hybrid DFT (HSE06) run on amorphous In-Zn oxide (In:Zn = 1:5), O vacancy (charge +1; the missing O was bonded to 1 In and 3 Zn; nearest metals Zn at 1.7 Å, Zn at 2.3 Å, Zn at 2.4 Å, In at 2.6 Å and Zn at 3.3 Å) (remark: not checked against measurements; a learned potential made the glass) finished: energy relative to the mean of the two neighbouring charge states (positive if this form is never stable) = 1.28 eV